the gas-phase ligand exchange Rh(MeCp)(chd) + Al(CH3)3 → Rh(CH3)(chd) + Al(MeCp)(CH3)2, chd: 1,3-cyclohexadiene by ωB97M-V//ωB97X-D3(BJ) (remark: not checked against measurements) → ΔH_r(T = 298 K) 184.6 kJ/mol, reaction free energy ΔG at 100 °C and 1 bar 176.4 kJ/mol, reaction free energy ΔG at 200 °C and 1 bar 173.9 kJ/mol, reaction free energy ΔG at 300 °C and 1 bar 171.2 kJ/mol, reaction free energy ΔG at 400 °C and 1 bar 168.6 kJ/mol
protolysis of cyclopentadienyl(nitrosyl)nickel by HCl in the gas phase, giving NiCl(NO) and cyclopentadiene by PW6B95-D3(BJ)//ωB97X-D3(BJ) (remark: the same calculation in ωB97M-V missed its lab check on transition metals' reaction enthalpies; spin-contaminated) → ΔH_r(T = 298 K) 43.9 kJ/mol
the gas-phase oxidative addition Ir(CH2CHCH2)(CO)3 + SiH4 → IrH(CH2CHCH2)(SiH3)(CO)3 by ωB97M-V//ωB97X-D3(BJ) (remark: this method missed its lab check on transition metals' reaction enthalpies) → ΔH_r(T = 298 K) -46.3 kJ/mol, reaction free energy ΔG at 100 °C and 1 bar 3.2 kJ/mol, reaction free energy ΔG at 200 °C and 1 bar 16.8 kJ/mol, reaction free energy ΔG at 300 °C and 1 bar 30.2 kJ/mol, reaction free energy ΔG at 400 °C and 1 bar 43.6 kJ/mol
gas-phase ligand exchange TiCpCl3 + Zn(C2H5)2 → Ti(C2H5)CpCl2 + Zn(C2H5)Cl by ωB97M-V//ωB97X-D3(BJ) (remark: not checked against measurements) → ΔH_r(T = 298 K) -17.7 kJ/mol, reaction free energy ΔG at 100 °C and 1 bar -10.2 kJ/mol, reaction free energy ΔG at 200 °C and 1 bar -8.6 kJ/mol, reaction free energy ΔG at 300 °C and 1 bar -7.0 kJ/mol, reaction free energy ΔG at 400 °C and 1 bar -5.5 kJ/mol
YCl3 + CH3CH(CH3)OH → Y(CH3CH(CH3)O)Cl2 + HCl (protonolysis, gas phase) by r2SCAN-D4//ωB97X-D3(BJ) (remark: the same calculation in ωB97M-V missed its lab check on transition metals' reaction enthalpies) → ΔH_r(T = 298 K) 28.4 kJ/mol
the gas-phase ligand exchange Hf(CH3)3F + Al(CH3)3 → Hf(CH3)4 + Al(CH3)2F by PW6B95-D3(BJ)//ωB97X-D3(BJ) (remark: not checked against measurements) → ΔH_r(T = 298 K) 38.2 kJ/mol
gas-phase reaction Hf(MeCp)2(CH3)2 + SiH(NH2)3 → HfH(MeCp)(CH3)2 + Si(NH2)3(cyclo[C(CH3)CHCHCHCH]), second reactant: a molecular model of a hydride on nitride; surface modeled: silicon nitride by PBE0-D3(BJ)//ωB97X-D3(BJ) (remark: not checked against measurements) → ΔH_r(T = 298 K) 186.6 kJ/mol
gas-phase reaction Ta(CH3O)5 + HI → Ta(CH3O)4I + CH3OH by r2SCAN-D4//ωB97X-D3(BJ) (remark: the same calculation in ωB97M-V missed its lab check on transition metals' reaction enthalpies) → ΔH_r(T = 298 K) -20.5 kJ/mol